Computed values

formula & case & theory & remark & W 4f7/2 core-level binding energy relative to EF (calibrated against one experimental peak) [eV] & W 4f7/2 chemical shift referenced to the substrate's own W 4f7/2 line [eV] \\
\hline
bare W(110) surface & surface W atom (bonded to H and 10 W, and to C and Si of the adsorbate; 0.1 Å above the adsorbate-free surface's top heavy atom) beside reacted SiMe2(NMe2)2 (split into C5H15N2Si (on W) and CH3 (on W)), θ = 0.88 nm⁻² & PBEsol ΔSCF on r2SCAN+rVV10 geometries & its lab check passed, but had no case like this; other products may be lower & 31.34 & -0.05 \\